DFT results

At the HSE06 (partly with r²SCAN force constants) + T-matrix and Boltzmann transport level, a hafnium substitutional on gallium in β-gallium oxide [C2/m] (octahedral Ga site, charge +1, no free-carrier scattering, 1e20 defects/cm³) (remark: the same calculation in r2SCAN missed its lab check on dopants that give free carriers; the defect's scattering is probably a little low; the longest shear waves are probably too slow) shows an average inverse relaxation time for phonon-defect scattering at 1 THz of 0.35 ns⁻¹.
At the rev-vdW-DF2 level, CH3CH2CHC adsorbed on Ru(10-15) shows a closest C(ads)–Ru(surf) contact of 2.03 Å, a closest H(ads)–Ru(surf) contact of 1.95 Å, a max. C-C bond length (adsorbate) of 1.53 Å and an internal C-H bond length of the adsorbate of 1.18 Å.
According to HSE06 on r²SCAN geometries, a Zn atom (neighbours O at 1.79, 1.84 and 2.07 Å; nearest metal In at 2.94 Å; 2.11 Å from the defect) at an O vacancy (charge +2; the missing O was bonded to 1 In, 1 Ga and 1 Zn; nearest metals Zn at 2.1 Å, In at 2.5 Å, Ga at 3.0 Å, Ga at 3.1 Å and Ga at 3.5 Å) in amorphous phase of InGaZnO<sub>4</sub> (270 K/ps quench) (remark: such values missed their lab check; a learned potential made the glass; the sign means little, as η is near 1) has a ⁶⁷Zn C_Q of -53.9 MHz and an asymmetry η<sub>Q</sub> of the quadrupole coupling tensor of 0.88.
At the ωB97M-V//ωB97X-D3(BJ) level, the reaction SiH<sub>2</sub>I<sub>2</sub>(g) → SiH<sub>2</sub>I(g) + I(g) (remark: not checked against measurements) shows a bond dissociation energy at 0 K of 3.04 eV.
According to RPBE on rescaled r²SCAN geometries, C trapped at a vacancy of Si in Ni2Si [Pnma] (C next to 6 Ni) (remark: not checked against measurements) has a ZPE-uncorrected E<sub>bind</sub>(C_i–vacancy) with attraction taken as positive of 1.11 eV and a zero-point-corrected vacancy binding energy E<sub>bind</sub> of interstitial C (ZPE from r2SCAN, positive when binding is favorable) of 1.16 eV.
According to r²SCAN on HSE06 geometries, a chromium substitutional on silicon in β-silicon nitride [P6<sub>3</sub>/m] (charge -2, spin 2, about Cs symmetry, nucleus: Cr with 4 N at 1.94 to 2.00 Å, part of the defect and with the most spin) (remark: transition-metal guests' couplings missed their lab check; the orbital term is left out, and may be large; in a test radical the isotropic part was over 25% off the all-electron value) has a Fermi contact hyperfine coupling of ⁵³Cr of 17.9 MHz and a b(⁵³Cr) (hyperfine convention A∥ = a<sub>iso</sub> + 2b) of 5.25 MHz.
At the TASK on r²SCAN geometries level, ZnO (space group P63mc) with 2.08% Ta occupancy of the Zn sites (8.8×10²⁰ Ta atoms per cm³) (periodic array of neutral dopants, at the undoped r2SCAN lattice, site symmetry 3m, no spin-orbit coupling) (remark: not checked against measurements) shows a mean energy of the lowest Ta d level in the conduction band (above the valence band edge) of 4.42 eV, a bottom of the lowest Ta d level in the conduction band (above the valence band edge) of 4.13 eV, a top of the lowest Ta d level in the conduction band (above the valence band edge) of 4.98 eV, a filling of the lowest Ta d level in the conduction band of 0.0 % and a share on Ta of the lowest Ta d level in the conduction band of 50 %.
At the DFT (r2SCAN) level, Pca2₁ HfO<sub>2</sub> with 9.38% Ce on the cation sites (stress-free, one quasi-random Hf29Ce3O64 cell) shows a mean static relative permittivity at constant strain of 23.6, a static relative permittivity ε<sub>r</sub> along the long axis a at constant strain of 20.7, an ε<sub>22</sub>^S (static) of 25.4 and a κ along the polar axis c (static, fixed strain) of 24.8.
According to LAK on r²SCAN geometries, an In atom (neighbours O at 2.16, 2.17, 2.20, 2.20, 2.21 and 2.35 Å; nearest metal Ga at 3.01 Å; 4.17 Å from the defect) at an O vacancy (charge +1; the missing O was bonded to 1 In and 3 Zn; nearest metals Zn at 1.7 Å, Zn at 1.9 Å, In at 2.1 Å, Zn at 2.5 Å and Ga at 3.6 Å) in amorphous In-Ga-Zn oxide (In:Ga:Zn = 1:1:4) (remark: a learned potential made the glass; it may ionize in a larger cell; this form is never the stable one in HSE06) has an integrated s spin density within the atom's PAW sphere of 0.001 electrons, a p-orbital spin population in the atom's PAW sphere of 0.000 electrons and a l = 2 spin population in the atom's PAW augmentation sphere of 0.000 electrons.
At the r²SCAN-D4//ωB97X-D3(BJ) level, the gas-phase dissociative electron attachment e⁻ + SbHCl2 → SbCl2⁻ + H (remark: not checked against measurements; a ground state's spin is unsure) shows a thermodynamic energy threshold E<sub>thr</sub> at 0 K of 0.78 eV.
At the DFT (PBEsol) level, LaAlO<sub>3</sub> (perovskite) ((001) film at -3% biaxial strain, space group I4/mcm, pseudocubic axes a ≤ b) (remark: the same calculation in PBEsol on the r2SCAN+rVV10 structure missed its lab check) shows an ε<sub>∞</sub>,aa of 4.70, a relative permittivity at optical frequencies for E ∥ b of 4.70 and a clamped-ion dielectric constant in the c direction of 4.95.
According to r²SCAN on r²SCAN+rVV10 geometries, a surface W atom (bonded to H and 10 W; level with the adsorbate-free surface's top heavy atom; one of 3 alike) beside reacted H2 (split into 2 × H (on W)) on pristine tungsten (110) substrate (coverage 0.88 per nm²) (remark: other products may be lower) has a Bader atomic charge q(W) in the electronic ground state of 0.09 e, a Bader charge of W with the core hole (hole charge included) of -0.49 e and a range (max − min) of W 4f7/2 shifts over like atoms in the initial-state approximation of 0.05 eV.
According to ωB97M-V/SMD//B3LYP-D4, the initial intermediate in the rupture of the Si-N bond of Si(NHSiH<sub>3</sub>)<sub>2</sub>(OH)-NHSiH<sub>3</sub>, a molecular model of silicon nitride, by the OH⁻ anion in water (3 further explicit waters, etchant at 1 mol/L, associative path; at this point: adduct) has a Si–N(leaving group) Wiberg bond index of 0.72, a charge of the central Si in Knizia's intrinsic atomic orbital scheme of 1.72 e and an IAO charge on the leaving N of -1.17 e.
According to RPBE//rev-vdW-DF2, the reaction MoH2Cp2* → MoHCp2* + H* on Mo(110) precovered with 1.7 (Cp) per nm² (1.75 nm² cell) (remark: the clean surface's value is doubtful) has a change in transition-state energy from the clean surface, with both energies relative to the gas of 0.95 eV.
According to RPBE//rev-vdW-DF2, Al(CH<sub>3</sub>CH(CH<sub>2</sub>)CH<sub>3</sub>)(Cp)* → Al(Cp)* + CH<sub>3</sub>CH(CH<sub>2</sub>)CH<sub>3</sub>* on Al/Sc-terminated Al<sub>3</sub>Sc(111) has a barrier height from the adsorbed reactant to the transition state of 0.69 eV.
According to RPBE at r²SCAN's lattice, interstitial H in cubic Y2O3 [Ia-3] (charge +1, C1 symmetry, local vibrational mode: the 3rd highest of 3, a bend or wag of H across its bond to O) has a harmonic frequency ω of 841 cm-1.
According to r²SCAN+rVV10, w-AlN:(Zn,O) with Zn substituting 2.08% of cations and O substituting 2.08% of anions (stress-free, one quasi-random Al47ZnN47O cell, single domain) has a clamped-ion piezoelectric constant e33 of -0.44 C/m2, an ion-relaxation contribution to e33 of 1.94 C/m2 and a clamped-ion elastic constant C33 of 471 GPa.
According to a collision-limit estimate on ωB97M(2)//PBE0-D3(BJ), the gas-phase reaction MgHCl → MgCl + H (remark: not checked against measurements) has an upper bound on log10(k∞/s⁻¹) at 200 °C of -14.8, an upper bound on log10(k∞/s⁻¹) at 300 °C of -9.4 and an upper bound on log10(k∞/s⁻¹) at 400 °C of -5.6.
At the DFT (r2SCAN) level, the I<sub>2</sub> stacking fault on (0001) in zinc oxide (ZnO) [P6<sub>3</sub>mc] (with 2×10²⁰ free electrons per cm³) (remark: not checked against measurements) shows a fault energy per unit area of 65.8 mJ/m².
According to DFT (PBEsol), In,Nb-codoped polar orthorhombic ZrO<sub>2</sub> (Pca2₁) with 3.12% In and 3.12% Nb on the cation sites (stress-free, one quasi-random Zr30InNbO64 cell, uniform polarization reversal through the tetragonal structure) (remark: not checked against measurements) has a polarization switching barrier of 39.0 meV per formula unit, a ΔE(reversed − initial), same dopant site occupancy of -0.7 meV per formula unit and a spontaneous polarization P<sub>s</sub> (half the switched charge along c) of 54.2 μC cm⁻².
According to RPBE + defect scattering theory, a zirconium substitutional on cobalt in cobalt monosilicide (CoSi) [P2<sub>1</sub>3] (remark: not checked against measurements; only the initial slope, as a whole at.% may add far less; may not be converged with the cell's size; it's magnetic in only some functionals) has a dilute-limit defect resistivity per at.% of 2760 μΩ cm per at.%.
At the rev-vdW-DF2//r²SCAN+rVV10 level, atomic H adsorbed on α-cristobalite SiO2(101) with 4.9 NH2 per nm² (coverage 0.61 per nm²) (remark: not checked against measurements; the surface is metastable, as it has a lower form) shows an adsorption energy (negative if bound) of -0.44 eV and a ΔE<sub>ads</sub> relative to ½ H<sub>2</sub>(g) of 1.99 eV.
At the HSE06-D3(BJ)//r²SCAN+rVV10 level, the reaction Al(hfac)* + F* + Hhfac(g) → Al(hfac)2* + HF(g) at a top Al atom (originally bonded to 4 F and 2 O) on non-crystalline AlOF (in a rebuilt form of the surface, 1.39 nm² cell) (remark: not checked against measurements; a state may be metastable; one site of one small amorphous model) shows a ligand-uptake reaction energy of 0.66 eV.
According to r²SCAN + Landauer transport, Mo at the Σ9 (221)[1-10] symmetric tilt boundary in face-centred cubic Cu (substituting for Cu, 5.21 solute atoms per nm²) (remark: this method missed its lab check on pure metals' clean boundaries; the solute changed the boundary's structure; may not be converged) has a Δγ<sub>GB</sub> (specific resistance change from the clean GB) of 0.737 fΩ m², a specific resistance of 0.986 fΩ m², a mean electron reflection probability of 52.9 % and an area-normalised Landauer conductance, G/A of 0.5364 ×10¹⁵ S/m².
At the DFT (r2SCAN) level, a zirconium substitutional on magnesium in magnesium oxide (MgO) [Fm-3m] (in its lowest form at each charge) (remark: not checked against measurements) shows a (1+/0) thermodynamic transition level above the valence band edge of 5.08 eV, a linear pressure coefficient of ε(+1/0) − E<sub>VBM</sub> of 6 meV/GPa and a pressure derivative of the (+1/0) level depth below the conduction-band minimum of 55 meV/GPa.
At the r²SCAN+rVV10 level, an anatase TiO<sub>2</sub> supercell of 8 formula units with 1 Sr substituting for Ti and 2 F for O (lowest arrangement found, stress-free, space group P-42m) (remark: not checked against measurements) shows an average length of the bonds to titanium of 1.922 Å, an ECN of Ti of 5.6, an average length of the bonds to strontium of 2.483 Å and an ECN of Sr of 6.
According to hybrid DFT (HSE06), an N(Si)2(Ga) dangling-bond defect near the interfaces of Si<sub>3</sub>N<sub>4</sub> with the polar faces of GaN (1.1 Å into the amorphous Si3N4 from interface 1, the Ga face, (0001), of GaN against Si3N4) (remark: one site in one model; this method missed its lab check) has an isotropic N-14 hyperfine coupling constant of the atom with the largest spin density, charge state 0 of 38.7 MHz.
At the r²SCAN+rVV10 level, Zr-doped polar orthorhombic (Pca2_1) HfO<sub>2</sub> with Zr on 25% of cation sites, the dopants filling adjacent cation planes normal to the polar phase's c axis in turn (stress-free, Hf24Zr8O64 cell) (remark: not checked against measurements) shows a Hill-averaged bulk modulus of 226 GPa and a VRH shear modulus of 119 GPa.
At the DLPNO-CCSD(T)/CBS//B3LYP-D4 plus ωB97M-V/SMD solvation with no outer waters and a literature proton hydration energy level, C<sub>6</sub>H<sub>8</sub>NO<sub>6</sub>⁻ = C<sub>6</sub>H<sub>7</sub>NO<sub>6</sub>²⁻ + H⁺ in water (ligand, in any protonation state: nitrilotriacetate) (remark: the same calculation in ωB97M-V/SMD missed its lab check; the method's mean absolute error on like measurements is 3.2 log units) shows a −log K<sub>a</sub> at 25 °C of 5.1.
According to BEEF-vdW on rescaled rev-vdW-DF2 geometries, Zr in place of one Si atom 1.5 Å below the Si-terminated CoSi2(111) surface (remark: the same calculation in rev-vdW-DF2 missed its lab check on pure metals; the thin clean slab is slightly more stable with its upper planes slid) has a substitution energy of Zr for Si relative to bulk Zr and bulk Si of 0.49 eV and an E<sub>segr</sub> from a like site at 6.1 Å depth to this site (negative if exothermic) of -0.04 eV.
According to r²SCAN-D4//ωB97X-D3(BJ), the reactant complex of the gas-phase oxygen transfer Ir(acac) + N2O → IrO(acac) + N2 (singlet; acac: acetylacetonate) (remark: not checked against measurements; strong spin-orbit coupling is left out) has a relative enthalpy at 298 K (vs. separated reactants) of -162.5 kJ mol⁻¹.
At the DFT (r2SCAN) level, Sc<sub>3</sub>Cu<sub>4</sub>Ge<sub>4</sub> [Immm] (r2SCAN structure, axes a < b < c) shows a ballistic conductance per unit area across the (111) plane of 0.290 ×10¹⁵ S/m².